HSE run on α-Al2O3 in R-3c, Cl on O's site next to Y on Al's site, charge 0, spin 1/2, about C1 symmetry, nucleus: Y with 8 O at 2.09 to 3.07 Å and 1 Cl at 2.44 Å, part of the defect and with the most spin (remark: hardly checked against measurements for such a metal; this charge is never the stable one; the orbital term is left out, and may be large; the isotropic part lacks core polarization) finished: principal ⁸⁹Y hyperfine value (smallest in size) = 3.05 MHz, principal ⁸⁹Y hyperfine value (middle in size) = -4.86 MHz, principal ⁸⁹Y hyperfine value (largest in size) = 16.0 MHz
HSE run on alpha-quartz GeO2 in P3121, N on O's site next to Y on Ge's site, charge 0, spin 1, about C1 symmetry, nucleus: Y with 5 O at 2.04 to 2.84 Å and 1 N at 2.56 Å, part of the defect, 2.56 Å from the atom with the most spin (remark: the isotropic part lacks core polarization) finished: principal ⁸⁹Y hyperfine value (smallest in size) = 0.37 MHz, principal ⁸⁹Y hyperfine value (middle in size) = 1.05 MHz, principal ⁸⁹Y hyperfine value (largest in size) = 1.12 MHz
HSE run on cubic yttrium oxide, pair made of an O monovacancy and a Ca substitutional on Y (V_O–Ca_Y), charge 0, spin 1/2, on the Y site with 6 O at a mean 2.28 Å, about C1 symmetry, nucleus: Y with 5 O at 2.22 to 2.30 Å, with the most spin (remark: the isotropic part lacks core polarization) finished: principal ⁸⁹Y hyperfine value (smallest in size) = -61.9 MHz, principal ⁸⁹Y hyperfine value (middle in size) = -63.1 MHz, principal ⁸⁹Y hyperfine value (largest in size) = -82.0 MHz
HSE run on HZO (HfZrO4) in Pc, no. 7, pair made of an Y substitutional on Zr and a La substitutional on Zr (Y_Zr–La_Zr), polar orthorhombic phase, Hf and Zr in alternate (001) planes, charge -1, spin 1/2, about C1 symmetry, nucleus: Y with 8 O at 2.14 to 2.92 Å, part of the defect, 2.23 Å from the atom with the most spin (remark: this charge is never the stable one; the isotropic part lacks core polarization) finished: principal ⁸⁹Y hyperfine value (smallest in size) = 7.12 MHz, principal ⁸⁹Y hyperfine value (middle in size) = 8.33 MHz, principal ⁸⁹Y hyperfine value (largest in size) = 8.77 MHz
HSE run on polar orthorhombic hafnium oxide in Pca21, no. 29, pair made of an Y substitutional on Hf and a F substitutional on O (Y_Hf–F_O), charge +1, spin 1/2, on the O site with 3 Hf at a mean 2.10 Å, about C1 symmetry, nucleus: Y with 6 O at 2.19 to 2.36 Å and 1 F at 2.20 Å, part of the defect, 2.36 Å from the atom with the most spin (remark: the electron may be partly the host's own; the isotropic part lacks core polarization) finished: principal ⁸⁹Y hyperfine value (smallest in size) = 0.81 MHz, principal ⁸⁹Y hyperfine value (middle in size) = 2.31 MHz, principal ⁸⁹Y hyperfine value (largest in size) = 2.44 MHz